Calculated properties

With r2SCAN+rVV10 with HSE06 band edges, we obtain for the Ca2Ga2O5 (010) [Ima2]/ZnS (110) [F-43m] heterojunction a valence band offset Ev(Ca2Ga2O5) − Ev(ZnS) of -1.14 eV and a conduction band offset Ec(Ca2Ga2O5) − Ec(ZnS) of -0.538 eV. With r2SCAN+rVV10 with HSE06 band edges, we obtain for the CdSnP2 (110) [I-42d]/GaAs (110) [F-43m] heterojunction a valence band offset Ev(CdSnP2) − Ev(GaAs) of -0.350 eV and a conduction band offset Ec(CdSnP2) − Ec(GaAs) of -0.456 eV. With r2SCAN+rVV10 with HSE06 band edges, we obtain for the NaHF2 (11-20) [R-3m]/MoSe2 (0001) [P63/mmc] heterojunction a valence band offset Ev(NaHF2) − Ev(MoSe2) of -4.49 eV and a conduction band offset Ec(NaHF2) − Ec(MoSe2) of 3.52 eV. Calculations on the CdF2 (110) [Fm-3m]/ZnO (11-20) [P63mc] heterojunction, lattice match 3 with r2SCAN+rVV10 with HSE06 band edges yield a valence band offset Ev(CdF2) − Ev(ZnO) of -2.18 eV and a conduction band offset Ec(CdF2) − Ec(ZnO) of 0.524 eV. Calculations on the BN (0001) [P63/mmc]/InAs (110) [F-43m] heterojunction with r2SCAN+rVV10 with HSE06 band edges yield a valence band offset Ev(BN) − Ev(InAs) of -1.54 eV and a conduction band offset Ec(BN) − Ec(InAs) of 3.68 eV. With r2SCAN+rVV10 with HSE06 band edges, we obtain for the GdVO4 (110) [I41/amd]/ZnSiN2 (100) [Pna21] heterojunction (remark: 4f levels left out) a valence band offset Ev(GdVO4) − Ev(ZnSiN2) of -1.49 eV and a conduction band offset Ec(GdVO4) − Ec(ZnSiN2) of -1.91 eV. With r2SCAN+rVV10 with HSE06 band edges, we obtain for the HfS2 (0001) [P-3m1]/Ge2As2Te5 (0001) [P-3m1] heterojunction a valence band offset Ev(HfS2) − Ev(Ge2As2Te5) of -1.30 eV and a conduction band offset Ec(HfS2) − Ec(Ge2As2Te5) of 0.0925 eV. With r2SCAN+rVV10 with HSE06 band edges, we obtain for the ZnRh2O4 (110) [Fd-3m]/BaSnO3 (110) [Pm-3m] heterojunction, lattice match 2 a valence band offset Ev(ZnRh2O4) − Ev(BaSnO3) of 1.53 eV and a conduction band offset Ec(ZnRh2O4) − Ec(BaSnO3) of 1.88 eV. Calculations on the InSe (0001) [P63/mmc]/K2O (111) [Fm-3m] heterojunction with r2SCAN+rVV10 with HSE06 band edges yield a valence band offset Ev(InSe) − Ev(K2O) of -0.848 eV and a conduction band offset Ec(InSe) − Ec(K2O) of -2.94 eV. With r2SCAN+rVV10 with HSE06 band edges, we obtain for the Ba3Nb2O8 (0001) [R-3m]/Cs2O (0001) [R-3m] heterojunction a valence band offset Ev(Ba3Nb2O8) − Ev(Cs2O) of -2.45 eV and a conduction band offset Ec(Ba3Nb2O8) − Ec(Cs2O) of 1.47 eV. Calculations on the Ag2BaSnSe4 (001) [I222]/CaWO4 (001) [I41/a] heterojunction with r2SCAN+rVV10 with HSE06 band edges yield a valence band offset Ev(Ag2BaSnSe4) − Ev(CaWO4) of 3.86 eV and a conduction band offset Ec(Ag2BaSnSe4) − Ec(CaWO4) of -0.850 eV. With r2SCAN+rVV10 with HSE06 band edges, we obtain for the KBiS2 (10-14) [R-3m]/CdS (110) [F-43m] heterojunction a valence band offset Ev(KBiS2) − Ev(CdS) of -0.223 eV and a conduction band offset Ec(KBiS2) − Ec(CdS) of -0.640 eV. With r2SCAN+rVV10 with HSE06 band edges, we obtain for P4/nmm LaOBr(001) on R-3m KYS2(0001), fit 2 a valence band offset Ev(LaOBr) − Ev(KYS2) of -4.29 eV and a conduction band offset Ec(LaOBr) − Ec(KYS2) of -2.52 eV. With r2SCAN+rVV10 with HSE06 band edges, we obtain for the CsPbCl3 (100) [Pm-3m]/Ge (100) [Fd-3m] heterojunction a valence band offset Ev(CsPbCl3) − Ev(Ge) of -2.26 eV and a conduction band offset Ec(CsPbCl3) − Ec(Ge) of -1.38 eV. Calculations on P-4m2 AlInP2(100) [zincblende (110)] on P63/mmc K3As(10-10), fit 2 with r2SCAN+rVV10 with HSE06 band edges yield a valence band offset Ev(AlInP2) − Ev(K3As) of -1.37 eV and a conduction band offset Ec(AlInP2) − Ec(K3As) of 0.0892 eV. Calculations on the La2O3 (0001) [P-3m1]/Sr3GaN3 (0001) [P63/m] heterojunction with r2SCAN+rVV10 with HSE06 band edges yield a valence band offset Ev(La2O3) − Ev(Sr3GaN3) of -1.79 eV and a conduction band offset Ec(La2O3) − Ec(Sr3GaN3) of 2.06 eV.